Calculated properties

According to HSE06 + Boltzmann transport with a constant relaxation time, Ca₂Cu₂Ga (Immm) (r2SCAN structure, axes a < b < c) (remark: the same calculation in r2SCAN missed its lab check on Hall coefficients for a constant mean free path; the mean Hall coefficient's sign depends on the scattering that is assumed; so anisotropic that a polycrystal's value can lie far from the mean) has an ordinary weak-field Hall coefficient at 295 K (negative if electron-like) (field along a) of -4.72 ×10⁻¹⁰ m³/C, an ordinary weak-field Hall coefficient at 295 K (negative if electron-like) (field along b) of 0.061 ×10⁻¹⁰ m³/C, an ordinary weak-field Hall coefficient at 295 K (negative if electron-like) (field along c) of 0.946 ×10⁻¹⁰ m³/C and an ordinary weak-field Hall coefficient at 295 K (negative if electron-like) (averaged over directions) of -1.24 ×10⁻¹⁰ m³/C.
According to LAK + Boltzmann transport with a constant relaxation time, BaAlGeF (P4/nmm) (r2SCAN structure) (remark: the same calculation in r2SCAN missed its lab check on Hall coefficients for a constant mean free path; the mean Hall coefficient's sign depends on the scattering that is assumed; may not be converged; so anisotropic that a polycrystal's value can lie far from the mean; numerically unsure, as it hardly conducts in one direction) has an ordinary weak-field Hall coefficient at 295 K (negative if electron-like) (field along a) of -49.0 ×10⁻¹⁰ m³/C, an ordinary weak-field Hall coefficient at 295 K (negative if electron-like) (field along c) of -16.8 ×10⁻¹⁰ m³/C and an ordinary weak-field Hall coefficient at 295 K (negative if electron-like) (averaged over directions) of -38.3 ×10⁻¹⁰ m³/C.
At the HSE06 + Boltzmann transport with a constant mean free path level, CsGa₇ (R3̄m) (r2SCAN structure) (remark: the same calculation in r2SCAN missed its lab check; a component's sign depends on the scattering that is assumed; so anisotropic that a polycrystal's value can lie far from the mean) shows an ordinary weak-field Hall coefficient at 295 K (negative if electron-like) (field along a) of -75.9 ×10⁻¹⁰ m³/C, an ordinary weak-field Hall coefficient at 295 K (negative if electron-like) (field along c) of -19.1 ×10⁻¹⁰ m³/C and an ordinary weak-field Hall coefficient at 295 K (negative if electron-like) (averaged over directions) of -57.0 ×10⁻¹⁰ m³/C.
According to HSE06 + Boltzmann transport with a constant relaxation time, Zr₂Ga (I4/mcm) (r2SCAN structure) (remark: the same calculation in r2SCAN missed its lab check on Hall coefficients for a constant mean free path) has an ordinary weak-field Hall coefficient at 295 K (negative if electron-like) (field along a) of 0.994 ×10⁻¹⁰ m³/C, an ordinary weak-field Hall coefficient at 295 K (negative if electron-like) (field along c) of 4.53 ×10⁻¹⁰ m³/C and an ordinary weak-field Hall coefficient at 295 K (negative if electron-like) (averaged over directions) of 2.17 ×10⁻¹⁰ m³/C.
At the PBEsol + Boltzmann transport with a constant mean free path level, magnesium (Mg) (I4/mmm) (r2SCAN structure) (remark: the same calculation in r2SCAN missed its lab check; in the main functional it relaxed into a higher symmetry; the lattice has imaginary phonons at 295 K in one or more functionals) shows an ordinary weak-field Hall coefficient at 295 K (negative if electron-like) (field along a) of -0.379 ×10⁻¹⁰ m³/C, an ordinary weak-field Hall coefficient at 295 K (negative if electron-like) (field along c) of -0.382 ×10⁻¹⁰ m³/C and an ordinary weak-field Hall coefficient at 295 K (negative if electron-like) (averaged over directions) of -0.380 ×10⁻¹⁰ m³/C.
At the r2SCAN with spin–orbit coupling + Boltzmann transport with a constant relaxation time level, PdBi (P2₁/c) (r2SCAN structure, axes a < c < b) (remark: the same calculation in r2SCAN missed its lab check on Hall coefficients for a constant mean free path) shows an ordinary weak-field Hall coefficient at 295 K (negative if electron-like) (averaged over directions) of 2.15 ×10⁻¹⁰ m³/C.
At the r2SCAN + Boltzmann transport with a constant mean free path level, LuAu₂In (Fm3̄m) (r2SCAN structure) (remark: this method missed its lab check; the mean Hall coefficient's sign depends on the scattering that is assumed; the bands' parts of the mean Hall coefficient nearly cancel, so unequal scattering could change even its sign) shows an ordinary weak-field Hall coefficient at 295 K (negative if electron-like) of 0.958 ×10⁻¹⁰ m³/C.
According to HSE06 + Boltzmann transport with a constant relaxation time, ScAlGe (Cmcm) (r2SCAN structure, axes a < c < b) (remark: the same calculation in r2SCAN missed its lab check on Hall coefficients for a constant mean free path; a component's sign depends on the scattering that is assumed) has an ordinary weak-field Hall coefficient at 295 K (negative if electron-like) (field along a) of -0.265 ×10⁻¹⁰ m³/C, an ordinary weak-field Hall coefficient at 295 K (negative if electron-like) (field along b) of -3.08 ×10⁻¹⁰ m³/C, an ordinary weak-field Hall coefficient at 295 K (negative if electron-like) (field along c) of 6.14 ×10⁻¹⁰ m³/C and an ordinary weak-field Hall coefficient at 295 K (negative if electron-like) (averaged over directions) of 0.931 ×10⁻¹⁰ m³/C.
According to r2SCAN + Boltzmann transport with a constant mean free path, CaRhIn₄ (Pmma) (r2SCAN structure, axes b < c < a) (remark: this method missed its lab check) has an ordinary weak-field Hall coefficient at 295 K (negative if electron-like) (field along a) of 7.26 ×10⁻¹⁰ m³/C, an ordinary weak-field Hall coefficient at 295 K (negative if electron-like) (field along b) of 3.52 ×10⁻¹⁰ m³/C, an ordinary weak-field Hall coefficient at 295 K (negative if electron-like) (field along c) of 9.49 ×10⁻¹⁰ m³/C and an ordinary weak-field Hall coefficient at 295 K (negative if electron-like) (averaged over directions) of 6.76 ×10⁻¹⁰ m³/C.
According to LAK + Boltzmann transport with a constant mean free path, Pt₂Te₃ (R3̄m) (r2SCAN structure) (remark: the same calculation in r2SCAN missed its lab check; without dispersion, so weakly bound layers or chains may lie too far apart; so anisotropic that a polycrystal's value can lie far from the mean) has an ordinary weak-field Hall coefficient at 295 K (negative if electron-like) (field along a) of 7.59 ×10⁻¹⁰ m³/C, an ordinary weak-field Hall coefficient at 295 K (negative if electron-like) (field along c) of 7.65 ×10⁻¹⁰ m³/C and an ordinary weak-field Hall coefficient at 295 K (negative if electron-like) (averaged over directions) of 7.61 ×10⁻¹⁰ m³/C.
At the PBEsol + Boltzmann transport with a constant relaxation time level, Lu₃Pt₄ (R3̄) (r2SCAN structure) (remark: the same calculation in r2SCAN missed its lab check on Hall coefficients for a constant mean free path; the mean Hall coefficient's sign depends on the scattering that is assumed) shows an ordinary weak-field Hall coefficient at 295 K (negative if electron-like) (field along a) of -0.339 ×10⁻¹⁰ m³/C, an ordinary weak-field Hall coefficient at 295 K (negative if electron-like) (field along c) of -2.47 ×10⁻¹⁰ m³/C and an ordinary weak-field Hall coefficient at 295 K (negative if electron-like) (averaged over directions) of -1.05 ×10⁻¹⁰ m³/C.
According to HSE06 + Boltzmann transport with a constant mean free path, Zr₃Cu₄Ge₂ (P6̄2m) (r2SCAN structure) (remark: the same calculation in r2SCAN missed its lab check) has an ordinary weak-field Hall coefficient at 295 K (negative if electron-like) (field along a) of -12.3 ×10⁻¹⁰ m³/C, an ordinary weak-field Hall coefficient at 295 K (negative if electron-like) (field along c) of -7.96 ×10⁻¹⁰ m³/C and an ordinary weak-field Hall coefficient at 295 K (negative if electron-like) (averaged over directions) of -10.9 ×10⁻¹⁰ m³/C.
At the LAK + Boltzmann transport with a constant mean free path level, SrCu₂Si₂ (I4/mmm) (r2SCAN structure) (remark: the same calculation in r2SCAN missed its lab check) shows an ordinary weak-field Hall coefficient at 295 K (negative if electron-like) (field along a) of 0.577 ×10⁻¹⁰ m³/C, an ordinary weak-field Hall coefficient at 295 K (negative if electron-like) (field along c) of -0.141 ×10⁻¹⁰ m³/C and an ordinary weak-field Hall coefficient at 295 K (negative if electron-like) (averaged over directions) of 0.338 ×10⁻¹⁰ m³/C.
At the r2SCAN + Boltzmann transport with a constant relaxation time level, Zr5Sb3Se (P63/mcm) (r2SCAN structure) (remark: this method missed its lab check on Hall coefficients for a constant mean free path) shows an ordinary weak-field Hall coefficient at 295 K (negative if electron-like) (field along a) of -0.290 ×10⁻¹⁰ m³/C, an ordinary weak-field Hall coefficient at 295 K (negative if electron-like) (field along c) of 10.6 ×10⁻¹⁰ m³/C and an ordinary weak-field Hall coefficient at 295 K (negative if electron-like) (averaged over directions) of 3.34 ×10⁻¹⁰ m³/C.
At the HSE06 + Boltzmann transport with a constant mean free path level, L10 NiZn (r2SCAN structure) (remark: the same calculation in r2SCAN missed its lab check; so anisotropic that a polycrystal's value can lie far from the mean) shows an ordinary weak-field Hall coefficient at 295 K (negative if electron-like) (field along a) of -0.272 ×10⁻¹⁰ m³/C, an ordinary weak-field Hall coefficient at 295 K (negative if electron-like) (field along c) of 1.43 ×10⁻¹⁰ m³/C and an ordinary weak-field Hall coefficient at 295 K (negative if electron-like) (averaged over directions) of 0.295 ×10⁻¹⁰ m³/C.
At the PBEsol + Boltzmann transport with a constant relaxation time level, NiRhP (P6̄2m) (r2SCAN structure) (remark: the same calculation in r2SCAN missed its lab check on Hall coefficients for a constant mean free path; the mean Hall coefficient's sign depends on the scattering that is assumed) shows an ordinary weak-field Hall coefficient at 295 K (negative if electron-like) (field along a) of 0.801 ×10⁻¹⁰ m³/C, an ordinary weak-field Hall coefficient at 295 K (negative if electron-like) (field along c) of -2.05 ×10⁻¹⁰ m³/C and an ordinary weak-field Hall coefficient at 295 K (negative if electron-like) (averaged over directions) of -0.148 ×10⁻¹⁰ m³/C.
According to HSE06 + Boltzmann transport with a constant mean free path, LaPd3S4 (Pm-3n) (r2SCAN structure) (remark: the same calculation in r2SCAN missed its lab check; the mean Hall coefficient's sign depends on the scattering that is assumed) has an ordinary weak-field Hall coefficient at 295 K (negative if electron-like) of 4.66 ×10⁻¹⁰ m³/C.
According to LAK + Boltzmann transport with a constant mean free path, Zr₂Ni₇ (C2/m) (r2SCAN structure, axes a < c < b) (remark: the same calculation in r2SCAN missed its lab check) has an ordinary weak-field Hall coefficient at 295 K (negative if electron-like) (averaged over directions) of 1.16 ×10⁻¹⁰ m³/C.
According to LAK + Boltzmann transport with a constant relaxation time, CuAl2-type Zr₂Ni (r2SCAN structure) (remark: the same calculation in r2SCAN missed its lab check on Hall coefficients for a constant mean free path; the mean Hall coefficient's sign depends on the scattering that is assumed) has an ordinary weak-field Hall coefficient at 295 K (negative if electron-like) (field along a) of 2.75 ×10⁻¹⁰ m³/C, an ordinary weak-field Hall coefficient at 295 K (negative if electron-like) (field along c) of -3.78 ×10⁻¹⁰ m³/C and an ordinary weak-field Hall coefficient at 295 K (negative if electron-like) (averaged over directions) of 0.574 ×10⁻¹⁰ m³/C.
At the HSE06 + Boltzmann transport with a constant mean free path level, PtPb₂ (I4/mcm) (r2SCAN structure) (remark: the same calculation in r2SCAN missed its lab check; the mean Hall coefficient's sign depends on the scattering that is assumed) shows an ordinary weak-field Hall coefficient at 295 K (negative if electron-like) (field along a) of -0.236 ×10⁻¹⁰ m³/C, an ordinary weak-field Hall coefficient at 295 K (negative if electron-like) (field along c) of -0.411 ×10⁻¹⁰ m³/C and an ordinary weak-field Hall coefficient at 295 K (negative if electron-like) (averaged over directions) of -0.295 ×10⁻¹⁰ m³/C.
According to r2SCAN with spin–orbit coupling + Boltzmann transport with a constant mean free path, TaPt₃ (P2₁/m) (r2SCAN structure, axes a < b < c) (remark: the same calculation in r2SCAN missed its lab check; a component's sign depends on the scattering that is assumed; so anisotropic that a polycrystal's value can lie far from the mean) has an ordinary weak-field Hall coefficient at 295 K (negative if electron-like) (averaged over directions) of -4.88 ×10⁻¹⁰ m³/C.
According to HSE06 + Boltzmann transport with a constant mean free path, YRh5 (P6/mmm) (r2SCAN structure) (remark: the same calculation in r2SCAN missed its lab check) has an ordinary weak-field Hall coefficient at 295 K (negative if electron-like) (field along a) of 0.323 ×10⁻¹⁰ m³/C, an ordinary weak-field Hall coefficient at 295 K (negative if electron-like) (field along c) of 1.18 ×10⁻¹⁰ m³/C and an ordinary weak-field Hall coefficient at 295 K (negative if electron-like) (averaged over directions) of 0.607 ×10⁻¹⁰ m³/C.
At the HSE06 + Boltzmann transport with a constant mean free path level, PtPb (P6₃/mmc) (r2SCAN structure) (remark: the same calculation in r2SCAN missed its lab check; the mean Hall coefficient's sign depends on the scattering that is assumed) shows an ordinary weak-field Hall coefficient at 295 K (negative if electron-like) (field along a) of 0.040 ×10⁻¹⁰ m³/C, an ordinary weak-field Hall coefficient at 295 K (negative if electron-like) (field along c) of -0.659 ×10⁻¹⁰ m³/C and an ordinary weak-field Hall coefficient at 295 K (negative if electron-like) (averaged over directions) of -0.193 ×10⁻¹⁰ m³/C.
According to LAK + Boltzmann transport with a constant relaxation time, Ca₂Pt₂Cd (Immm) (r2SCAN structure, axes a < b < c) (remark: the same calculation in r2SCAN missed its lab check on Hall coefficients for a constant mean free path) has an ordinary weak-field Hall coefficient at 295 K (negative if electron-like) (field along a) of -0.788 ×10⁻¹⁰ m³/C, an ordinary weak-field Hall coefficient at 295 K (negative if electron-like) (field along b) of -1.49 ×10⁻¹⁰ m³/C, an ordinary weak-field Hall coefficient at 295 K (negative if electron-like) (field along c) of -0.897 ×10⁻¹⁰ m³/C and an ordinary weak-field Hall coefficient at 295 K (negative if electron-like) (averaged over directions) of -1.06 ×10⁻¹⁰ m³/C.
At the PBEsol + Boltzmann transport with a constant relaxation time level, YZn₁₂ (I4/mmm) (r2SCAN structure) (remark: the same calculation in r2SCAN missed its lab check on Hall coefficients for a constant mean free path; the mean Hall coefficient's sign depends on the scattering that is assumed) shows an ordinary weak-field Hall coefficient at 295 K (negative if electron-like) (field along a) of -2.02 ×10⁻¹⁰ m³/C, an ordinary weak-field Hall coefficient at 295 K (negative if electron-like) (field along c) of 1.07 ×10⁻¹⁰ m³/C and an ordinary weak-field Hall coefficient at 295 K (negative if electron-like) (averaged over directions) of -0.994 ×10⁻¹⁰ m³/C.
According to r2SCAN + Boltzmann transport with a constant relaxation time, sodium thallide (NaTl) (P6₃/mmc) (r2SCAN structure) (remark: this method missed its lab check on Hall coefficients for a constant mean free path; so anisotropic that a polycrystal's value can lie far from the mean) has an ordinary weak-field Hall coefficient at 295 K (negative if electron-like) (field along a) of -82.5 ×10⁻¹⁰ m³/C, an ordinary weak-field Hall coefficient at 295 K (negative if electron-like) (field along c) of -21.5 ×10⁻¹⁰ m³/C and an ordinary weak-field Hall coefficient at 295 K (negative if electron-like) (averaged over directions) of -62.2 ×10⁻¹⁰ m³/C.
At the LAK + Boltzmann transport with a constant mean free path level, TaFeP (Pnma) (r2SCAN structure, axes b < a < c) (remark: the same calculation in r2SCAN missed its lab check) shows an ordinary weak-field Hall coefficient at 295 K (negative if electron-like) (field along a) of -5.94 ×10⁻¹⁰ m³/C, an ordinary weak-field Hall coefficient at 295 K (negative if electron-like) (field along b) of 6.47 ×10⁻¹⁰ m³/C, an ordinary weak-field Hall coefficient at 295 K (negative if electron-like) (field along c) of -7.64 ×10⁻¹⁰ m³/C and an ordinary weak-field Hall coefficient at 295 K (negative if electron-like) (averaged over directions) of -2.37 ×10⁻¹⁰ m³/C.
According to r2SCAN + Boltzmann transport with a constant mean free path, Mg5Tl2 (Ibam) (r2SCAN structure, axes c < a < b) (remark: this method missed its lab check; the bands' parts of the mean Hall coefficient nearly cancel, so unequal scattering could change even its sign) has an ordinary weak-field Hall coefficient at 295 K (negative if electron-like) (field along a) of -1.81 ×10⁻¹⁰ m³/C, an ordinary weak-field Hall coefficient at 295 K (negative if electron-like) (field along b) of -0.918 ×10⁻¹⁰ m³/C, an ordinary weak-field Hall coefficient at 295 K (negative if electron-like) (field along c) of 1.72 ×10⁻¹⁰ m³/C and an ordinary weak-field Hall coefficient at 295 K (negative if electron-like) (averaged over directions) of -0.334 ×10⁻¹⁰ m³/C.
At the HSE06 + Boltzmann transport with a constant mean free path level, Y₃Ni₆Ga₂ (Im3̄m) (r2SCAN structure) (remark: the same calculation in r2SCAN missed its lab check) shows an ordinary weak-field Hall coefficient at 295 K (negative if electron-like) of 0.143 ×10⁻¹⁰ m³/C.
At the HSE06 + Boltzmann transport with a constant relaxation time level, YPtSi (Pnma) (r2SCAN structure, axes b < a < c) (remark: the same calculation in r2SCAN missed its lab check on Hall coefficients for a constant mean free path; a component's sign depends on the scattering that is assumed; so anisotropic that a polycrystal's value can lie far from the mean) shows an ordinary weak-field Hall coefficient at 295 K (negative if electron-like) (field along a) of 6.42 ×10⁻¹⁰ m³/C, an ordinary weak-field Hall coefficient at 295 K (negative if electron-like) (field along b) of 0.412 ×10⁻¹⁰ m³/C, an ordinary weak-field Hall coefficient at 295 K (negative if electron-like) (field along c) of 3.76 ×10⁻¹⁰ m³/C and an ordinary weak-field Hall coefficient at 295 K (negative if electron-like) (averaged over directions) of 3.53 ×10⁻¹⁰ m³/C.
At the LAK + Boltzmann transport with a constant mean free path level, BaSb2 (P21/m) (r2SCAN structure, axes b < a < c) (remark: the same calculation in r2SCAN missed its lab check; without dispersion, so weakly bound layers or chains may lie too far apart; its Fermi surface is small, so slight doping could change this greatly) shows an ordinary weak-field Hall coefficient at 295 K (negative if electron-like) (averaged over directions) of -497 ×10⁻¹⁰ m³/C.
At the PBEsol + Boltzmann transport with a constant mean free path level, LaPt5 (P6/mmm) (r2SCAN structure) (remark: the same calculation in r2SCAN missed its lab check; so anisotropic that a polycrystal's value can lie far from the mean) shows an ordinary weak-field Hall coefficient at 295 K (negative if electron-like) (field along a) of 0.227 ×10⁻¹⁰ m³/C, an ordinary weak-field Hall coefficient at 295 K (negative if electron-like) (field along c) of 2.98 ×10⁻¹⁰ m³/C and an ordinary weak-field Hall coefficient at 295 K (negative if electron-like) (averaged over directions) of 1.15 ×10⁻¹⁰ m³/C.